Calculated properties

Cr8Ru in I4/mmm by optB86b-vdW → average DOS within approximately ±0.2 eV of the Fermi level 0.993 states/eV per atom
BaPt<sub>2</sub>Al<sub>2</sub> in I4/mmm by r2SCAN-L → average DOS within approximately ±0.2 eV of the Fermi level 0.443 states/eV per atom
MgSc<sub>2</sub>Sn<sub>2</sub> in P4/mbm by r²SCAN → average DOS within approximately ±0.2 eV of the Fermi level 0.374 states/eV per atom
SrMg<sub>2</sub>PtGa in I4mm, (100) facet, 4.4 Å thick by HISS+SOC (remark: doubtful) → average DOS within approximately ±0.2 eV of the Fermi level 0.411 states/eV per atom
Mg5Rh6Sn in Cmmm, (010) surface, 13.1 Å film by r2SCAN+D3(BJ) (remark: doubtful) → average DOS within approximately ±0.2 eV of the Fermi level 0.481 states/eV per atom
VCr<sub>3</sub> in Cmcm, (110) facet, 9.3 Å thick by r²SCAN → average DOS within approximately ±0.2 eV of the Fermi level 0.735 states/eV per atom
YScIrZn in F-43m by r2SCAN+SOC → average DOS within approximately ±0.2 eV of the Fermi level 0.531 states/eV per atom, average Fermi velocity 5.288 10⁵ m/s
Ti2Ru in I4/mmm, (100) surface, 7.6 Å film by BEEF-vdW → average DOS within approximately ±0.2 eV of the Fermi level 1.045 states/eV per atom
RhCo<sub>3</sub>Pt, film, in (11-20) orientation,, thickness of about 8 Å, with substitution of the outermost Rh by Ir by HSE → average DOS within approximately ±0.2 eV of the Fermi level 0.290 states/eV per atom, spin polarization near the Fermi level 11.09 %, maximum spin magnetic moment on a single atom 2.369 μB
Zr<sub>2</sub>TiVN<sub>4</sub> in R3m, (11-20) facet, 7.7 Å thick by optPBE-vdW → average DOS within approximately ±0.2 eV of the Fermi level 0.555 states/eV per atom
HfMoO<sub>4</sub> in Cmmm by r²SCAN → average DOS within approximately ±0.2 eV of the Fermi level 0.235 states/eV per atom, spin polarization near the Fermi level 100 %, maximum spin magnetic moment on a single atom 1.342 μB
ZrPdIn<sub>2</sub>, film, in (001) orientation,, thickness t ≈ 10 Å (ordered-cell indices) by GGA-PBEsol → average DOS within approximately ±0.2 eV of the Fermi level 0.650 states/eV per atom
Sc<sub>5</sub>Pt<sub>4</sub>Zn in P4/mmm, (101) facet, 13.0 Å thick by optB88-vdW → average DOS within approximately ±0.2 eV of the Fermi level 0.711 states/eV per atom
Sn<sub>3</sub>Ge<sub>5</sub>C<sub>2</sub> in Imm2 by GGA-PBEsol → average DOS within approximately ±0.2 eV of the Fermi level 0.175 states/eV per atom
WIrRh in P21/m, (010) surface, 4.3 Å film by HISS → average DOS within approximately ±0.2 eV of the Fermi level 0.547 states/eV per atom
V<sub>5</sub>W<sub>4</sub>Ru in P4/mmm by BEEF-vdW → average DOS within approximately ±0.2 eV of the Fermi level 0.596 states/eV per atom
In in P6<sub>3</sub>/m, (10-11) facet, 8.2 Å thick by HSE → average DOS within approximately ±0.2 eV of the Fermi level 0.327 states/eV per atom
PdNi<sub>2</sub>B in Cmcm, (001) facet, 13.3 Å thick by HSE03 → average DOS within approximately ±0.2 eV of the Fermi level 0.396 states/eV per atom
FePtPdNi in I-4m2 by BEEF-vdW → average DOS within approximately ±0.2 eV of the Fermi level 0.936 states/eV per atom, average Fermi velocity 2.790 10⁵ m/s, spin polarization near the Fermi level -56.74 %, maximum spin magnetic moment on a single atom 3.047 μB
SrMg<sub>4</sub> in I4/m, (110) facet, 10.2 Å thick by r²SCAN → average DOS within approximately ±0.2 eV of the Fermi level 0.724 states/eV per atom
Ba<sub>3</sub>Al<sub>2</sub>GeSi in Imm2 by HISS → average DOS within approximately ±0.2 eV of the Fermi level 0.294 states/eV per atom
MnFe<sub>7</sub> in Cmmm, (100) facet, 4.2 Å thick by HSE12s → average DOS within approximately ±0.2 eV of the Fermi level 0.180 states/eV per atom, spin polarization near the Fermi level 36.01 %, maximum spin magnetic moment on a single atom 4.230 μB
TlFeS<sub>2</sub> in C2/m, (100) facet, 5.0 Å thick by mBEEF → average DOS within approximately ±0.2 eV of the Fermi level 0.276 states/eV per atom, spin polarization near the Fermi level 98.30 %, maximum spin magnetic moment on a single atom 2.603 μB
Pd<sub>2</sub>P in Fm-3m, (111) facet, 16.3 Å thick by HSE → average DOS within approximately ±0.2 eV of the Fermi level 0.455 states/eV per atom